Computed values

CuZnP2O7 in C2/m by r²SCAN (remark: not the ground state) → formation energy from the elements -2.03 eV per atom